Computed values

| Compound | Space group | Case | Functional | Shortest N-Co distance [Å] |
|---|---|---|---|---|
| cobalt | #225 | interstitial N paired with Mn substituting for Co, cell with 108 lattice sites, defect–defect distance 3.07 Å, 3 bridging host atoms, N 6-fold coordinated to Co | DFT-r2SCAN | 1.86 |